At the DFT (LDA) level, monoclinic Sr₆AsN (space group #12) shows a computed energy band gap of 0.0 eV.